First-principles data

[r²SCAN+rVV10] C18H16Cl2N4O2Te2 (P-1): formation energy = -0.1 eV per atom
[HSE06] AlRbSe2O8 (P-3m1) (remark: doubtful: it includes the strain energy of another functional's geometry): formation energy = -1.4 eV per atom
[PET-OMat-S (machine-learned potential)] BiAu2AgBa4 (R-3m): formation energy = -0.6 eV per atom
[RPA@r²SCAN] Ni3InSn2 (P6/mmm) (remark: doubtful: it includes the strain energy of another functional's geometry): formation energy = -0.3 eV per atom
[r²SCAN+rVV10] Zn3In3Si2TaO14 (P321) (remark: doubtful: it includes the strain energy of another functional's geometry): formation energy = -2.2 eV per atom
[PET-OMat-S (machine-learned potential)] Sn3CoAgAu7 (Imm2): formation energy = 0.0 eV per atom
[PBEsol] AuSnSb (F-43m): formation energy = -0.1 eV per atom
[OFR2] TaCoIrAl5 (P1) (remark: doubtful: it includes the strain energy of another functional's geometry): formation energy = -0.4 eV per atom
[r2SCAN] Al2AgNi (Imm2): formation energy = -0.2 eV per atom
[r²SCAN+rVV10] Mn2SSe2 (R-3m) (remark: doubtful: it includes the strain energy of another functional's geometry): formation energy = -0.8 eV per atom
[PBEsol] Al7P2As2Sb3 (R3m): formation energy = -0.3 eV per atom
[r2SCAN] Pt9MnTa2 (P4/mmm): formation energy = -0.7 eV per atom
[r2SCAN] GaSrF5 (Immm): formation energy = -3.5 eV per atom
[PBEsol] CaHgAs (P63/mmc): formation energy = -0.6 eV per atom
[PBEsol+D3(BJ)] C4H6N2S3 (P21/c) (remark: doubtful: it includes the strain energy of another functional's geometry): formation energy = 0.0 eV per atom
[rMS-RPBEl] RuMo7 (Im-3m): formation energy = 0.1 eV per atom